Simulation summary

substitutional Cl on Ti sites at the (011) twin boundary in C54 TiSi2, 3.53 solute atoms nm⁻², cell setting with a shortest and c longest
functional: r2SCAN
smallest distance between an chlorine atom and any titanium atom: 2.50 Å
smallest distance between an chlorine atom and any silicon atom: 2.55 Å
Q_Bader of solute Cl: -0.74 e
extra boundary-normal displacement of the grains compared with the clean boundary (positive = expansion): 0.24 Å

cubic titanium nitride (Fm-3m, cubic), Cl(i), competing low-energy geometry, Cl_N plus the kicked-out N in an off-lattice position, Cl coordination: 6 Ti + 10 N, d(Cl–nearest ideal N site) = 0.13 Å
functional: r2SCAN
closest Cl-Ti contact: 2.37 Å
closest Cl-N contact: 2.92 Å